First-principles data

H3O⁺-assisted hydrolysis of Si(CH3)(OH)2–OSiH3 (a cluster mimicking low-k organosilica) at the Si–O bond in water, plus 6 explicit H2O, etchant conc. 1 M, proceeding associatively by LC-ωPBE-D3(BJ)/SMD//B3LYP-D4 (remark: this method missed its lab check; the change with temperature is unreliable; probably too high, as the hydronium must stay beside the bond) => log10 of the Eyring rate per bond in s⁻¹ (80 °C, 1 mol/L of etchant) -0.2, log10 of the Eyring rate per bond in s⁻¹ (160 °C, 1 mol/L of etchant) 0.6
amorphous oxide of In and Ga in the atomic ratio 1:5, Ga atom (bonded to 4 O; 1.56 Å from the defect) at an O vacancy (charge +2; the missing O was bonded to 3 Ga; nearest metals Ga at 1.6 Å, Ga at 2.0 Å, Ga at 2.1 Å, In at 2.9 Å and Ga at 3.6 Å) by HSE06 on r²SCAN geometries (remark: such values missed their lab check; a learned potential made the glass) => quadrupole coupling C_Q of ⁷¹Ga -12.8 MHz
m-ZrO2, Ta_Zr-Mg_Zr, charge 0, spin 1/2, about C1 symmetry, nucleus: Zr with 7 O at 2.06 to 2.26 Å, 2.26 Å from the atom with the most spin by HSE06 (remark: this charge is never the stable one; the isotropic part is numerically unsure by about 3 MHz; the isotropic part lacks core polarization) => isotropic ⁹¹Zr hyperfine coupling a 9.95 MHz
surface reaction CH3CH(CH3)NC(CH2)NC(CH3)CH3* → CH3CH(CH3)NC(CH2)NC(CH2)CH3* + H* over η2-CuAl(001) (Al/Cu termination, b < c < a setting) by harmonic transition-state theory on rev-vdW-DF2 (remark: this method missed its lab check on barriers; the barrier may be far too high, as the path may not begin at the reactant's lowest pose) => log10 of the forward rate constant in s⁻¹ (200 °C) 5.9, log10 of the forward rate constant in s⁻¹ (300 °C) 7.2, log10 of the forward rate constant in s⁻¹ (400 °C) 8.1, log10 of the backward rate constant in s⁻¹ (300 °C, per site at unit coverages) 3.2
interstitial H in amorphous In-Ga oxide (In:Ga = 3:1), 180-atom sample no. 6, Fermi level at the conduction band minimum, against ½H2 by HISS (remark: a learned potential made the glass; the activation energy is too high, to judge by measurements) => lowest formation energy plus long-range migration barrier (charge +1) 0.38 eV
reactant complex of the gas-phase ligand exchange Ir(acac)3 + BH3 → IrH(acac)2 + BH2OC(CH3)(CHC(CH3)(O)), singlet; acac: acetylacetonate by ωB97X-D3(BJ) => Ir-O distance (bond that the reaction breaks) 2.03 Å, Ir-O Mayer bond order (bond that the reaction breaks) 0.89, B-H distance (bond that the reaction breaks) 1.20 Å, B-H Mayer bond order (bond that the reaction breaks) 0.94, Ir-H distance (bond that the reaction forms) 3.06 Å, Ir-H Mayer bond order (bond that the reaction forms) 0.00
TaN (space group P-6m2), In migration by the vacancy mechanism, on N's site, paired with a vacancy of N by r2SCAN (remark: a structure wasn't relaxed in its final electronic state) => Bader charge of In (at the transition state) -0.34 e, magnetic moment of In (at the transition state) 0.01 μB, relaxation volume (at the transition state) 22.2 Å³, shortest In-N distance (at the transition state) 2.10 Å, shortest In-Ta distance (at the transition state) 2.39 Å
Se on S's site beside a vacancy of S across the layer in free-standing monolayer 2H-MoS2 by r²SCAN+rVV10 + spin-orbit coupling (remark: such values missed their lab check) => transition level above valence band (0/-1) 1.52 eV, transition level below conduction band (0/-1) 0.21 eV, transition level relative to the vacuum level (0/-1) -4.60 eV
Sn at the coincidence interface of Rh(111) with Ti-terminated TiN(111), one solute atom per 1.00 nm², matched at 16:13 surface cells, rotated by 13.9°, TiN strained by -0.4% and -0.4% by PBEsol (remark: the same calculation in r2SCAN missed its lab check; an idealized interface, with no sites tried inside the TiN; the conductor would break within itself first) => Rice-Wang change in the work of separation per solute atom (negative if embrittling) (solute on the TiN fracture surface) -0.09 eV
amorphous In-Ga-Zn oxide (In:Ga:Zn = 2:3:1), O atom (neighbours Ga at 1.90 Å (which has 4 O), Zn at 2.03 Å (4 O), In at 2.08 Å (4 O), In at 2.41 Å (5 O); 2.58 Å from the defect) at an O vacancy (charge +2; the missing O was bonded to 4 In; nearest metals In at 2.0 Å, In at 2.3 Å, In at 2.3 Å, In at 2.4 Å and Ga at 3.8 Å), 1 eV broadening, energy scale calibrated to ZnO's measured peak by LAK with a full core hole on r²SCAN geometries (remark: such values missed their lab check; a learned potential made the glass; includes a lasting rearrangement of the glass) => onset of the O K-edge absorption (where the cross-section reaches 0.25 Mb) 532.16 eV, centroid of the O K-edge absorption (over 528 to 548 eV) 538.17 eV, peak energy of the O K-edge absorption (1st of 2 peaks) 533.9 eV, peak energy of the O K-edge absorption (2nd of 2 peaks) 537.0 eV
interstitial O in a-InGaZnO4 at a reduced density of 5.24 g/cm³, at a site where it rests at charge 0 as a peroxide ion, with O bonded to Ga at 1.93 Å, Zn at 2.25 Å, In at 2.48 Å, and O bonded to Zn at 2.11 Å, In at 2.15 Å, Zn at 2.38 Å, Fermi level at the conduction band minimum, against ½O2 by r2SCAN (remark: a learned potential made the glass; not checked against measurements, and a related check on crystals missed; one site in one model; includes a lasting rearrangement of the glass) => formation energy (charge -2) -1.52 eV
Si(110) with a single hydrogen atom chemisorbed on each first-layer silicon atom, etch step (*Si)(*SiH)2Si• + SF4(g) → (*Si)(*SiH)2SiF + SF3(g) (the dangling bond taking F from SF4), 1.25 nm² supercell by rev-vdW-DF2//r²SCAN+rVV10 (remark: r2SCAN+rVV10 missed its lab check on barriers; semilocal DFT tends to lower or remove radicals' barriers) => activation barrier (from the adsorbed state) 0.29 eV, transition-state energy (relative to the separated reactants) -0.16 eV, reverse barrier (from the adsorbed products) 1.78 eV, overall barrier (largest rise from any state to a later one, desorption included) 0.29 eV
SiH(CH3)3(ads) on Si-precovered Ir(111) with an Si areal density of 7.8 × 10^14 cm⁻², 1.03 nm² surface supercell by r²SCAN+rVV10//rev-vdW-DF2 (remark: the same calculation in rev-vdW-DF2 missed its lab check on clean surfaces) => adsorption energy (negative if bound) -0.43 eV
ruthenium (0001) bearing a complete H adlayer in the fcc positions, Si atom (in a molecule with no bond to the surface; bonded to N and 3 C) of intact adsorbed SiMe3(NMe2), θ = 0.99 nm⁻² by RPBE ΔSCF on r²SCAN+rVV10 geometries (remark: not checked against measurements; the hole is probably overscreened in this small cell) => core-level Si 2p3/2 binding-energy shift (relative to Si bonded to N and 3 C in gaseous SiMe3(NMe2), after adding the adsorbate-free surface's work function) -0.73 eV
a single Zn adatom on Pd(100) by PBEsol (remark: the same calculation in r2SCAN+rVV10 missed its lab check on metal adatoms) => adsorption energy from the free atom (negative if bound) -2.718 eV
Mo3Si (space group Pm-3n), migration of the nitrogen interstitial by r²SCAN + harmonic transition-state theory (remark: not checked against measurements) => log10 of the diffusivity in m²/s (100 °C) -16.8, log10 of the diffusivity in m²/s (400 °C) -12.3, log10 of the diffusivity in m²/s (800 °C) -10.3, activation energy of diffusion (Arrhenius slope at 400 °C) 0.74 eV, log10 of the diffusion prefactor D0 in m²/s (400 °C) -6.8
ZnTe (F-43m) at 6.25% Sb occupancy of the Te site (1.1×10²¹ Sb atoms per cm³), non-SOC calculation, ordered array of charge-neutral dopants, undoped r2SCAN+rVV10 cell parameters by r2SCAN (remark: not checked against measurements) => Fermi level below the valence band edge (undoped host with as many holes in rigid bands) 0.252 eV, density of states at the Fermi level (undoped host with as many holes in rigid bands) 7e+21 per eV per cm³
amorphous oxide of Ga and Zn in the atomic ratio 1:2, O atom (bonded to 2 Ga and 1 Zn; 3.51 Å from the defect) at an O vacancy (charge 0; the missing O was bonded to 1 Ga and 3 Zn; nearest metals Zn at 1.5 Å, Ga at 1.7 Å, Zn at 2.2 Å, Zn at 2.2 Å and Zn at 3.3 Å) by LAK on r²SCAN geometries (remark: such values missed their lab check; a learned potential made the glass) => quadrupole coupling C_Q of ¹⁷O 5.17 MHz
initially adsorbate-free CoSi2(111) with an outermost Si-Co-Si trilayer, bearing 16.4 adsorbed Cl atoms per nm², surface unit cell of 1.10 nm² by r²SCAN+rVV10 (remark: a rebuilt layer, which a real surface needn't reach; r2SCAN+rVV10's magnetism here may be an artefact) => mean Bader charge before the modification (lifted surface Si bonded to 3 Cl of the added atoms) 0.41 e, mean Bader charge after the modification (lifted surface Si bonded to 3 Cl of the added atoms) 2.21 e
amorphous multicomponent oxide with In, Ga and Zn cations in a mole ratio of 3:1:2, O atom (bonded to 3 In and 1 Ga; to 2 In and 1 Ga without the defect; 2.49 Å from the defect) at an O vacancy holding one H (charge -1; as H on metal; the missing O was bonded to 3 In and 1 Ga; nearest metals In at 2.0 Å, Ga at 2.1 Å, In at 2.2 Å, In at 2.2 Å and Zn at 3.3 Å) by LAK on r²SCAN geometries (remark: such values missed their lab check; a learned potential made the glass; it may ionize in a larger cell; metals trap two of the electrons, and in HSE06 such forms are almost never as stable as charge +1; the sign means little, as η is near 1) => quadrupole coupling C_Q of ¹⁷O -2.49 MHz
a shorted capacitor of polar (Pca21) HfO2 (111) between Ru(0001) electrodes, 10 cation planes thick, hcp Ru strained to fit the film, abrupt single-domain model, polarization counted from cubic fluorite, at the interface that the polarization points toward by r²SCAN+rVV10 (remark: not checked against measurements) => areal density of contacts from the film's O to the electrode's Ru 6.7 per nm², shortest length of contacts from the film's O to the electrode's Ru 2.05 Å, mean length of contacts from the film's O to the electrode's Ru 2.10 Å, areal density of contacts from the film's Hf to the electrode's Ru 31.2 per nm², shortest length of contacts from the film's Hf to the electrode's Ru 2.97 Å, mean length of contacts from the film's Hf to the electrode's Ru 3.35 Å
hydroxylated α-cristobalite SiO2(101) with 4.9 single silanols per nm², reaction O-Cu(hfac)* + HCOOH → O-Cu(O2CH)* + Hhfac (co-reactant's ligand exchange; following O-H* + Cu(hfac)2 → O-Cu(hfac)* + Hhfac; the grafted Cu is bonded to one O of the surface), surface cell area 1.63 nm² by ωB97M-V//r²SCAN+rVV10 (remark: not checked against measurements) => adsorption energy before reaction (negative if bound) -1.20 eV, reaction energy (from the separated reactants to the separated products) 0.89 eV, reaction energy (from the separated reactants to the separated products, at the best site found) 0.44 eV, reaction energy (from the separated reactants to the adsorbed products, before desorption) -0.24 eV, desorption energy of the gaseous product 1.12 eV
the reaction Mo(C6H6)2* → Mo(cyclo[CCHCHCHCHCH])(C6H6)* + H* on Mo(110) precovered with 9.1 CO per nm², 1.75 nm² cell by harmonic transition-state theory on optB88-vdW//rev-vdW-DF2 (remark: the same calculation in rev-vdW-DF2 missed its lab check on clean surfaces' barriers; the barrier may be too low, as DFT didn't follow the whole path; any barrier to entering the layer is left out; DFT didn't follow the whole path; may be too fast, as any rise to the separated fragments isn't counted) => log10 of the reaction probability per collision from the gas (300 °C, if the layer doesn't block it) 0.0
OH-terminated 4H-SiC(0001), one OH per outermost Si atom, ordered monolayer of the aminosilane C10H17NSi (O-H* + R-SiMe2(NMe2) → O-SiMe2R* + HNMe2, R = phenyl), molecular coverage 2.44 nm⁻², 1 per periodic cell by optB88-vdW on rev-vdW-DF2 geometries (remark: not checked against measurements; on the hexagonally stacked one of this polytype's two terraces) => reaction energy per molecule (from the uncoated surface and the gas, negative if favourable) -0.26 eV
gas-phase dissociative ionization e⁻ + Cr(CO)4(SMe2) → Cr(CO)4 + Me2S⁺ + 2 e⁻ by r²SCAN-D4//ωB97X-D3(BJ) (remark: not checked against measurements) => thermochemical threshold energy at 0 K 10.00 eV
oxygen vacancy with 2 incorporated hydrogen atoms near the interface of amorphous HfO2 on amorphous Al2O3, distance from interface 1 into the amorphous Al2O3: 0.1 Å by TASK (remark: one site in one model; the passivant doesn't stay bonded at the defect; includes a wider rearrangement of the stack; the same calculation in HSE06 missed its lab check) => transition level above valence band of amorphous HfO2 (+4/+2) 2.49 eV
the reaction Ni(CH2CHCH2)(Cp)* → Ni(CH2CHCH2)* + (Cp)* on Ni-terminated δ-Ni2Si(100) (axes b < a < c) precovered with 7.6 H per nm², 1.05 nm² cell by harmonic transition-state theory on RPBE//rev-vdW-DF2 (remark: the layer rearranges into a higher form than its reference, and a lower one may exist; may be too fast, as any rise to the separated fragments isn't counted) => log10 of the reaction probability per collision from the gas (300 °C, if the layer doesn't block it) -9.0
MgO, point defect Hg_Mg, charge: -1 e, spin state: S = 1/2, approximate point group: m-3m (Oh) by DD-PBE0 on HSE06 geometries => net spin on all the Hg atoms 0.34 electrons, net spin on all the Mg atoms 0.11 electrons, net spin on all the O atoms 0.55 electrons
amorphous oxide of In and Zn in the atomic ratio 1:5, O atom (bonded to 4 Zn; 3.63 Å from the defect) at interstitial H (charge +1; as a hydroxyl; nearest metals Zn at 2.3 Å, Zn at 2.4 Å, Zn at 2.5 Å, Zn at 2.6 Å and Zn at 3.1 Å) by HSE06 on r²SCAN geometries (remark: such values missed their lab check; a learned potential made the glass) => quadrupole coupling C_Q of ¹⁷O -2.14 MHz
zinc-blende BP (space group F-43m), point defect Sc_B by r2SCAN => Bader charge of the Sc atom (defect charge +2) 1.56 e, Bader charge of the Sc atom (defect charge +1) 1.55 e, Bader charge of the Sc atom (defect charge 0) 1.45 e
gaseous PMe2(tBu), name: (tert-butyl)dimethylphosphine by binary-encounter-Bethe (BEB) theory on Hartree-Fock orbitals with an ωB97M-V threshold (remark: not checked against measurements) => electron energy at the peak of the ionization cross section 72 eV
amorphous HfO2 with 6.7 F per nm², C atom (bonded to H and 2 C) of intact adsorbed acetylacetone (enol), coverage 0.84 per nm² by HSE06 ΔSCF on r²SCAN+rVV10 geometries (remark: not checked against measurements; one small patch, and a learned potential made the glass; the surface is metastable, as it has a lower form) => core-level C 1s binding-energy shift (relative to C bonded to H and 2 C in gaseous Hacac) 0.89 eV